DFT results

- ordered Ga0.5Al0.5N (Pmn2_1), -4.5% (001) biaxial strain: r2SCAN meta-GGA energy relative to the unstrained cell 72.45 meV/atom, mean in-plane stress, positive in tension -24.96 GPa
- Y2SH4 (R-3m): DFT (PBEsol) (remark: doubtful) mean electronic relative permittivity 8.695, long-wavelength refractive index (mean over directions) 2.949
- GaAsS4 (I-4): DFT (PBEsol) mean electron mass 0.68 m_e
- Cr8Al3B (P422), on the lattice of W8Al3B: r2SCAN meta-GGA mean distance to the nearest neighbour 2.309 Å, mean distance from the Cr site to its 6 nearest neighbours 2.453 Å
- TiV4W (F-43m), -2% (001) biaxial strain: SevenNet-l3i5 (machine-learned potential) (remark: without LO-TO splitting) top optical phonon 297 cm-1
- Ga5PAs4 (I-4m2): GFN1-xTB (tight binding) volume 23.7 Å³/atom
- MnPb (P2_13): DFT-LDA density of states within about 0.2 eV of the Fermi level 0.763 states/eV per atom, spin polarisation near the Fermi level -48.87 %, largest spin moment on one atom 4.161 μB
- SbGa3P2As2 (P3m1), under 4 GPa pressure: r2SCAN meta-GGA lowest optical phonon at the zone centre (negative if imaginary) -34.99 cm⁻¹
- Fe2MnCo5Al4 (I4/mmm): DFT (PBEsol) calculated band gap 0.00 eV
- BaBiO2Br (I4mm): DFT (PBEsol) volume 22.0 Å³/atom
- Co2PbGe2 (P-3m1): SCAN+rVV10 volume 15.7 Å³/atom
- Ti2ZnGa (I4/mmm): WC+SOC density of states within about 0.2 eV of the Fermi level 0.905 states/eV per atom, mean Fermi velocity 3.002 10⁵ m/s
- Ti3Au2 (I4/mmm): SevenNet-l3i5 (machine-learned potential) (remark: doubtful: it relaxed to a cell whose proportions differ from the given one's by over 8%) bulk modulus 109 GPa
- W4CuAl5 (P4/mmm): MS-PBEl calculated band gap 0.00 eV
- AlB7P8 (P3m1): DFT (PBEsol) bulk modulus 150 GPa
- ordered Mg0.2Cd0.8S0.4Se0.6 (R3m): r2SCAN meta-GGA (remark: without LO-TO splitting) top optical phonon 322 cm-1